First-principles data

## Ti₂Am₂O₅S₂ (I4/mmm, No. 139)
DFT-r2SCAN results
interband ε2 (0.5 eV): 11
interband ε2 (0.75 eV): 9.0
interband ε2 (1 eV): 2.0
interband ε2 (1.25 eV): 1.4
interband ε2 (1.5 eV): 2.6
interband ε2 (2 eV): 1.3

## ordered Hf₀.₅Ti₀.₅Rh (P4/mmm, No. 123)
DFT-r2SCAN results
interband ε2 (3 eV): 16
interband ε2 (5 eV): 14